Calculated properties

We ran DD-PBE0 on HSE06 geometries on F on O's site next to La on Zr's site in ZrSiO4 (space group I41/amd) (charge -1, spin 1/2, about Cs symmetry, nucleus: F with 1 Si at 1.65 Å, 1 Zr at 2.38 Å and 1 La at 2.54 Å, part of the defect, 2.38 Å from the atom with the most spin) (remark: this charge is never the stable one) and found that its ¹⁹F isotropic hyperfine interaction A_iso is -9.47 MHz, its anisotropic ¹⁹F hyperfine constant b (A∥ = a + 2b) is 11.6 MHz and its site spin magnetisation (Voronoi-cell integration) is 0.034 electrons.
We ran binary-encounter-Bethe (BEB) theory on Hartree-Fock orbitals with an ωB97M-V threshold on gaseous AlMe2(StBu) (name: (tert-butanethiolato)dimethylaluminium) (remark: this method missed its lab check) and found that its maximum total electron-impact ionization cross section is 23.2 Å².
We ran DFT (r2SCAN) on a near-interface V_Si at SiO2/relaxed Si0.75Ge0.25(001) (1.2 Å into the Si0.75Ge0.25 from interface 1, at a site bonded to 1 Ge + 1 O + 2 Si) (remark: one site in one model; includes a wider rearrangement of the stack; its rebonding leaves an atom further out short of a bond; not converged with the cell's size; the same calculation in HSE06 missed its lab check) and found that its effective U for charge state -1 is 0.20 eV.
When the band of the Si-O stretch of OH bonded to Si (mixed with the bend of OH bonded to Si; motion of the slab's own bonds; 5 modes per cell) at the reacting site after the step O-H* + HfCl4 → O-HfCl3* + HCl on Si(111), with one OH on each top Si atom (1.2 nm² cell) is calculated with rev-vdW-DF2 (remark: an idealized termination; the product may have lower forms), the harmonic freq. (intensity-weighted avg.) is 788 cm⁻¹.
When wurtzite-type GaN with calcium substituted on 16.7% and zirconium on 16.7% of the cation sites ((0001) thin film under -2% biaxial strain, one quasirandom Ga32Ca8Zr8N48 supercell) is calculated with r2SCAN+rVV10, the mean Bader net atomic charge on gallium is 1.63 e, the mean Bader net atomic charge on calcium is 1.44 e, the mean Bader net atomic charge on zirconium is 2.26 e and the mean Bader net atomic charge on nitrogen is -1.71 e.
When one HF molecule on free-standing monolayer 1H-MoS2, one-ring hole (three Mo plus three S columns) is calculated with HSE06-D3(BJ) on r2SCAN+rVV10 geometries (remark: r2SCAN+rVV10 missed its lab check on the few such cases measured; the empty sheet may be in a higher spin state; one such state, which may not be the lowest), the reaction energy for dissociative chemisorption from the gas phase is -2.24 eV.
We ran r2SCAN+rVV10 on the reaction Ge-Ge + CH3OH → Ge-OCH3 + H-Ge of one molecule with one Ge-Ge bond in a-GeSe (attack on Ge bonded to 2 Se and 1 Ge at one representative 2.72 Å bond, displacing Ge bonded to 2 Se and 2 Ge at 114°, 115° and 127° to the breaking bond) (remark: barely checked against measurements; a learned potential made the glass; probably about 0.2 eV too low, to judge by coupled cluster on molecules) and found that its reaction barrier measured from the molecule's most stable state beside the bond is 1.33 eV.
When the dissociation of SiBr2N(CH3)2* into SiBrN(CH3)2* and Br* on the Si-terminated HfSi(210) surface (lattice parameters b < c < a) is calculated with harmonic transition-state theory on RPBE//rev-vdW-DF2 (remark: no saddle was found on the path), the log10 of the reverse rate coefficient in s⁻¹ per surface site at 300 °C, for unit coverages of the reacting species is 3.4.
We ran a collision-limit estimate on r2SCAN-D4//PBE0-D3(BJ) on the gas-phase reaction VPhCl3 → VCl3 + Ph (remark: not checked against measurements) and found that its common logarithm of an upper bound on the high-pressure-limit rate constant in s⁻¹ at 300 °C is -1.7 and its common logarithm of an upper bound on the high-pressure-limit rate constant in s⁻¹ at 400 °C is 1.4.
We ran rev-vdW-DF2 on the reaction Al(C2H5)2(dmap)* → Al(C2H5)(dmap)* + C2H5* on Al/Cu-terminated η2-CuAl(001) (axes b < c < a) (dmap: 1-dimethylamino-2-propoxide) (remark: this method puts whole depositions too far uphill) and found that its ΔEr (each adsorbed species calculated separately) is -0.25 eV.
When a defect pair of Zr-site Ge and the Zr vacancy in cubic ZrN (at the lowest point of the migration energy curve) is calculated with DFT (r2SCAN) (remark: a rival form or path lies close; not checked against measurements), the algebraically smallest eigenvalue of Pij, the elastic dipole tensor (positive if the crystal expands) is -3.1 eV, the second-largest principal component of the elastic dipole tensor (positive if the defect expands the lattice) is -2.5 eV and the elastic dipole tensor, max. principal value (> 0 for expansion) is -2.5 eV.
When the wet-etch step in which HF in water breaks the Si-O bond of the SiO2 cluster model SiF3-OSiH3 (4 extra explicit H2O, [etchant] = 1 M, associative pathway) is calculated with ωB97M-V/SMD//B3LYP-D4 (remark: this method missed its lab check; no saddle was found, so a constrained structure stands in for it), the electronic energy ΔE of transition state 1 (hydrogen transfer and Si–F bond formation) referenced to the free reactants is -26.5 kJ/mol.
We ran DFT-PBEsol on Ni substituting for Cu at the Σ5 (210)[001] symmetric tilt grain boundary in fcc Cu (one Ni atom per 0.14 nm² of boundary, pulled along its normal at 0 K with the lateral lattice held, 30-site bicrystal 3.6 Å across at its narrowest with boundaries 12 Å apart, strain counted from the clean bicrystal's length, tension positive) (remark: the boundary hardly binds this guest, so it's unlikely to reach this coverage; not fully relaxed) and found that its normal stress under 19.5% tensile strain is 14.5 GPa and its normal stress under 21% tensile strain is 14.2 GPa.
We ran LAK on r2SCAN geometries on a Ga atom (bonded to 4 O; 2.52 Å from the defect) at interstitial H (charge -1; as a hydroxyl; nearest metals Ga at 2.4 Å, Ga at 2.5 Å, Ga at 2.5 Å, Ga at 2.6 Å and Zn at 2.6 Å) in amorphous gallium zinc oxide with an atomic Ga:Zn ratio of 5:1 (remark: such values missed their lab check; a learned potential made the glass; metals trap two of the electrons; includes a lasting rearrangement of the glass) and found that its ⁷¹Ga quadrupole coupling constant (C_Q) is 17.1 MHz.
When Al/Ti(0001) (single adatom, 3% biaxial compression) is calculated with r2SCAN+rVV10 (remark: not checked against measurements; probably depends on the cell's size; the clean slab's structure differs between functionals), the hopping barrier along the easiest diffusion direction is 0.152 eV.
We ran r2SCAN-D4//ωB97X-D3(BJ) on gaseous Cu(Me-amd)2 (name: bis(N,N'-dimethylacetamidinato)copper) (remark: not checked against measurements; the double hybrid and the other functionals disagree) and found that its EA_ad (rearranged anion structure) is 1.78 eV.
When an O atom (bonded to 3 Al at 1.76 to 1.83 Å; 2.5 Å from the defect's centre; 3.8 Å into the amorphous Al2O3 from the other interface) at an O vacancy (charge +2; 5.1 Å into the amorphous Al2O3 from the interface) in a stack of amorphous HfO2 on an amorphous Al2O3 substrate is calculated with HSE06 ΔSCF (remark: atoms' shifts narrowly missed their lab check; one small model of the interface; includes a wider rearrangement of the stack), the O 1s core-level shift (CLS) referenced to the same atom in the defect-free cell is 0.60 eV.
We ran DFT-PBEsol on a 2-atom rhenium nucleus on clean θ-TaN(0001) (Ta-terminated) (lowest-energy flat-lying configuration) and found that its minimum intra-cluster Re-Re bond length is 2.83 angstrom, its shortest bond length to surface Ta is 2.51 angstrom, its net atomic charge summed over the cluster, Bader method is -1.41 e, its Hirshfeld-partitioned net spin moment on the supported cluster is 0.0 μ_B and its E_adh, frozen free-cluster reference (positive = bound) is 13.58 eV.
We ran DFT (r2SCAN) on t-phase (P42/nmc) Hf0.5Zr0.5O2 with Gd and Si dopants on 6.25% and 3.12% of the cation sites and compensating vacancies on 1.56% of the O sublattice (σ = 0, single SQS configuration, Zr15Hf14Gd2SiO63) (remark: not checked against measurements; the tetragonal cell is distorted, and is tetragonal only on average) and found that its one third of the trace of the optical dielectric tensor is 4.77.
When SiH3 adsorbed on Si-terminated NbSi2(10-12) precovered with 6.5 Br per nm² (1.53 nm² cell) is calculated with rev-vdW-DF2 (remark: the surface itself rearranges), the net atoms-in-molecules (AIM) charge of the adsorbate is -0.30 e, the adsorption-induced work function change is 0.13 eV and the maximum harmonic vibrational wavenumber of the adsorbate is 2126 cm⁻¹.
We ran rev-vdW-DF2 on SiH2I adsorbed on Si-terminated tetragonal MoSi2(112) precovered with 9.7 CO per nm² (supercell area of 1.24 nm²) (remark: the surface itself rearranges; an adsorbed state may be short-lived; the layer has a lower arrangement that the search missed; may include a further rebuilding of the surface) and found that its shortest adsorbate-surface Si-Si bond length is 2.39 angstrom, its d_max(Si-H) within the adsorbate is 1.49 angstrom and its internal Si-I bond length of the adsorbate is 2.46 angstrom.
We ran DFT-PBEsol on the band of the O-H stretch of OH bonded to two Al (2 modes per cell) at the reacting site after the step O-SiMe3* + ZnEt2 → O-ZnEt* + SiMe3Et (earlier: SiMe3(NMe2) binds at O-H and loses NMe2 as HNMe2) on hydroxylated α-Al2O3(0001) (15.3 bridging OH/nm²) (1.4 nm² surface cell) (remark: such values missed their lab check in r2SCAN+rVV10; another conformer than in r2SCAN+rVV10; the product may have lower forms) and found that its harmonic freq. (intensity-weighted avg.) is 3766 cm⁻¹.
When Ca on Ga's site next to Cd on Ga's site in wurtzite GaN (space group P63mc) (charge +1, spin 3/2, about C1 symmetry, nucleus: Ga with 4 N at 1.92 to 1.96 Å, 1.96 Å from the atom with the most spin, the higher in isotropic coupling's size of 2 such) is calculated with hybrid DFT (HSE06) (remark: a state with opposed spins is lower; the ground state is unsure; the isotropic part lacks core polarization), the ⁶⁹Ga principal hyperfine coupling constant (smallest in magnitude) is -33.0 MHz, the intermediate-magnitude principal value of the ⁶⁹Ga hyperfine tensor is -34.4 MHz and the ⁶⁹Ga A-tensor eigenvalue of largest magnitude is -35.1 MHz.
When a defect pair of Si-site Ga and C-site N in 4H-SiC (most stable geometry for each charge state) is calculated with DD-r2SCAN (remark: not checked against measurements), the lowest principal elastic dipole moment at charge 0 (positive sign: defect expands the lattice) is 1.9 eV, the intermediate eigenvalue of the elastic dipole tensor in charge state 0 (positive for lattice expansion) is 1.9 eV and the largest eigenvalue of the defect force-dipole tensor at charge 0 (positive when the defect expands the lattice) is 2.2 eV.
We ran r2SCAN molecular dynamics on one impact of a neutral 5 eV O atom on restructured form of amorphous SiO2 with F (impacting along the normal, with in-plane distances of 0.56 Å from F (1.4 Å below the surface top) and 0.92 Å from Si (2.3 Å below the surface top), at 0 K) (remark: the total energy wasn't well conserved; one trajectory, not a mean; a learned potential made the glass) and found that its highest recoil energy among the slab's oxygen atoms is 0.32 eV, its highest recoil energy among the slab's silicon atoms is 0.48 eV and its highest recoil energy among the slab's fluorine atoms is 1.60 eV.
When an O atom (neighbours Ga at 1.92 Å (which has 5 O), Ga at 1.94 Å (5 O), In at 2.11 Å (5 O), Ga at 2.18 Å (5 O); 2.43 Å from the defect) at an O vacancy holding two H (charge 0; as two H on metals; the missing O was bonded to 1 In and 2 Ga; nearest metals Ga at 2.0 Å, In at 2.0 Å, Ga at 2.4 Å, Ga at 3.0 Å and Ga at 3.2 Å) in amorphous In-Ga oxide (In:Ga = 1:5) is calculated with HSE06 on r2SCAN geometries (remark: such values missed their lab check; a learned potential made the glass), the NQCC C_Q for ¹⁷O is -2.34 MHz and the η (EFG) is 0.89.
When the band of the skeletal bend at C bonded to three C and Ru (the 3rd highest in wavenumber of 3 such; 2 modes per cell) at the reacting site after the step Ru(dmbd)(CO)3 → Ru(dmbd)(CO)2* + CO* (dmbd = 2,3-dimethylbutadiene) on bare Mo(110) (1.1 nm² cell) is calculated with DFT-PBEsol (remark: not checked against measurements; the product may have lower forms), the infrared intensity per cell for polarization perpendicular to the surface is 1.7 km/mol.
When an O atom (bonded to 2 Ga and 1 Zn; 2.63 Å from the defect) at an O vacancy with one H 4.6 Å away (charge +1; as H on metal; the missing O was bonded to 1 In and 3 Zn; the metals nearest to the vacant site are Zn at 1.9 Å, Zn at 2.3 Å, In at 2.6 Å, Zn at 2.9 Å and Ga at 3.2 Å) in amorphous InGaZnO4 cooled from the melt at 270 K/ps is calculated with DFT (r2SCAN) (remark: such values missed their lab check; a learned potential made the glass; includes a lasting rearrangement of the glass), the NQCC C_Q for ¹⁷O is 5.95 MHz and the η (EFG) is 0.45.
When atomic F on the Al-terminated θ-CuAl2(001) surface (1.4 F atoms/nm², most stable site) is calculated with BEEF-vdW on rescaled rev-vdW-DF2 geometries (remark: the same calculation in rev-vdW-DF2 missed its lab check on pure metals; not fully relaxed), the E_ads(F) with μ_F = E(HF, g) − ½ E(H2, g), negative if exothermic is -1.82 eV.
We ran RPBE ΔSCF on r2SCAN+rVV10 geometries on a Cl atom (in Cl4Ta; bonded to Ta, and to Rh of the surface; one of 3 alike) of the adsorbed product of the step TaCl5 → TaCl4* + Cl* on clean (111) surface of rhodium (coverage 1.01 × 10¹⁴ cm⁻²) (remark: its lab check passed, but had no case like this; the product may have lower forms) and found that its Cl 2p3/2 core-level binding energy (CLBE, Fermi-level reference, aligned to one measured peak) is 198.62 eV.
We ran r2SCAN molecular dynamics on the recoil ejection of HfF from the surface of initially bare amorphous HfO2, then modified (O replaced by 2 F: 10.0 per nm²) (kick along the outward normal to the group HfF as a whole with ligands that it shared with its neighbours, which has 3 Hf-O, 2 Hf-F and 1 F-Hf bonds to the surface and whose Hf lies 3.39 Å below the highest atom, 1.19 nm² cell at 0 K, one trajectory after a recoil of 18.36 eV, the departing fragment being the kicked atoms with any ligands that hung on them, less any that have broken away) (remark: may be off, as the trajectory didn't conserve energy well; a learned potential made the glass) and found that its normal-component kinetic energy of the leaving fragment at 129.86 fs is 3.00 eV, its normal-component kinetic energy of the leaving fragment at 157.31 fs is 3.19 eV, its normal-component kinetic energy of the leaving fragment at 187.69 fs is 2.78 eV, its normal-component kinetic energy of the leaving fragment at 219.02 fs is 2.16 eV, its normal-component kinetic energy of the leaving fragment at 255.69 fs is 1.51 eV and its normal-component kinetic energy of the leaving fragment at 296.16 fs is 1.84 eV.
When a defect pair of O-site C and Zr-site Sr in monoclinic ZrO2 (space group P21/c) (net charge -2, at the O lattice position having 4 Zr atoms 2.15 to 2.27 Å away) is calculated with DFT (r2SCAN), the q_Bader(O) for one atom 3.7 Å from the defect center is -1.28 e.